Calculated properties

crystal  symmetry  system  method  isotropic ¹⁷O hyperfine constant A_iso [MHz]  anisotropic ¹⁷O hyperfine coupling constant b (A∥ = a + 2b) [MHz]  eQV_zz/h at the ¹⁷O nucleus [MHz]  net unpaired spin inside the atomic Voronoi polyhedron [electrons]
monoclinic HfO2  P21/c  Mg on Hf's site next to W on Hf's site, charge -1, spin 1/2, about C1 symmetry, nucleus: O with 1 W at 1.86 Å, 1 Hf at 2.09 Å and 1 Mg at 2.30 Å, 1.86 Å from the atom with the most spin  DD-PBE0 on HSE06 geometries  1.16  -6.17  -2.62  0.031